crystal	space group	case	method	remark	result
RuIr5	P4/mmm	(110) surface, 3.8 Å film	DFT-r2SCAN	-	density of states N(E) averaged over approximately E_F ± 0.2 eV 1.826 states/eV per atom
Co₂Cu₂Ni(110) surface	I4mm, No. 107	5.2 Å thick	DFT-r2SCAN	-	density of states N(E) averaged over approximately E_F ± 0.2 eV 0.876 states/eV per atom; spin polarisation near the Fermi level -67.79 %; largest single-site spin moment (m_max) 2.028 μB
Ta4Ru	I4/m	(110) surface, 15.3 Å film	DFT-HSE06	-	density of states N(E) averaged over approximately E_F ± 0.2 eV 0.701 states/eV per atom
LaIrSn3	-	(100) film, about 10 Å thick (on the ordered crystal's own axes), with Al for the outermost Sn	DFT-HSE06	-	density of states N(E) averaged over approximately E_F ± 0.2 eV 0.416 states/eV per atom
MnPdSi₂Y	-	(100)-oriented slab, thickness of about 8 Å, with substitution of the outermost Mn by Fe	DFT-HSE06	-	density of states N(E) averaged over approximately E_F ± 0.2 eV 0.290 states/eV per atom; spin polarisation near the Fermi level 38.97 %; largest single-site spin moment (m_max) 3.793 μB
MgPt₂Si₂Y(11-20) surface	P-3m1, No. 164	8.4 Å thick	DFT-HSE06	-	density of states N(E) averaged over approximately E_F ± 0.2 eV 0.415 states/eV per atom
Y2Sb	-	(001) film, about 8 Å thick, with Lu for the outermost Y	LDA+U	-	density of states N(E) averaged over approximately E_F ± 0.2 eV 0.821 states/eV per atom
AuCaIn(100) surface	Pnma, No. 62	7.3 Å thick	r2SCAN+D4	-	density of states N(E) averaged over approximately E_F ± 0.2 eV 0.568 states/eV per atom
CoNi₃(11-20) surface	R-3m, No. 166	6.1 Å thick	DFT-HSE06	-	density of states N(E) averaged over approximately E_F ± 0.2 eV 0.183 states/eV per atom; spin polarisation near the Fermi level -1.05 %; largest single-site spin moment (m_max) 2.232 μB
YRu4Sn6	I-42m	(001) surface, 14.7 Å film	BEEF-vdW	-	density of states N(E) averaged over approximately E_F ± 0.2 eV 0.493 states/eV per atom
NbTi₂	-	(001)-oriented slab, thickness of about 13 Å, with substitution of the outermost Ti by Hf	DFT-PBEsol	-	density of states N(E) averaged over approximately E_F ± 0.2 eV 1.585 states/eV per atom
Ag₂FeLa₅	-	(010)-oriented slab, thickness t ≈ 12 Å (ordered-cell indices)	vdW-DF3-opt1	-	density of states N(E) averaged over approximately E_F ± 0.2 eV 0.985 states/eV per atom
AsYZr(100) surface	I4/mmm, No. 139	8.1 Å thick	HISS	-	density of states N(E) averaged over approximately E_F ± 0.2 eV 0.671 states/eV per atom
Ta3W2Mo2	P-1	-	vdW-DF3-opt1	-	density of states N(E) averaged over approximately E_F ± 0.2 eV 0.574 states/eV per atom
Pd₅V₂(100) surface	C2/c, No. 15	12.1 Å thick	DFT-PBEsol	-	density of states N(E) averaged over approximately E_F ± 0.2 eV 1.040 states/eV per atom; spin polarisation near the Fermi level 22.36 %; largest single-site spin moment (m_max) 1.106 μB
AlNbTi(10-10) surface	P6₃/mmc, No. 194	7.9 Å thick	DFT-PBEsol	doubtful	density of states N(E) averaged over approximately E_F ± 0.2 eV 1.042 states/eV per atom
CoCr₅(100) surface	Cmmm, No. 65	7.9 Å thick	DFT-PBEsol	doubtful	density of states N(E) averaged over approximately E_F ± 0.2 eV 1.154 states/eV per atom; spin polarisation near the Fermi level 13.59 %; largest single-site spin moment (m_max) 1.613 μB
Au3AgCu2	P4/mmm	(110) surface, 8.0 Å film	BEEF-vdW	doubtful	density of states N(E) averaged over approximately E_F ± 0.2 eV 0.343 states/eV per atom
PdAgSn4	P4/mmm	(101) surface, 11.4 Å film	HISS	doubtful	density of states N(E) averaged over approximately E_F ± 0.2 eV 0.366 states/eV per atom
Zr8N3O2	C2/m	(110) surface, 5.5 Å film	DFT-HSE06	-	density of states N(E) averaged over approximately E_F ± 0.2 eV 0.555 states/eV per atom
CS₅Ta₄(100) surface	C2/m, No. 12	21.9 Å thick	MS1	-	density of states N(E) averaged over approximately E_F ± 0.2 eV 0.220 states/eV per atom
Pt₂ScSrZn(100) surface	I-4m2, No. 119	4.2 Å thick	DFT-HSE06	doubtful	density of states N(E) averaged over approximately E_F ± 0.2 eV 0.693 states/eV per atom
NiZn₃Zr₂	-	(10-10)-oriented slab, thickness ≈ 9 Å, indices referred to the ordered cell, Hg substituted for the outermost Zn	DFT-HSE06	-	density of states N(E) averaged over approximately E_F ± 0.2 eV 0.507 states/eV per atom; spin polarisation near the Fermi level 2.34 %; largest single-site spin moment (m_max) 0.819 μB
SrCa2Cu9	C2/m	(100) surface, 4.2 Å film	optB88-vdW	doubtful: the k-mesh, or the interpolation on it, may be too coarse	density of states N(E) averaged over approximately E_F ± 0.2 eV 0.340 states/eV per atom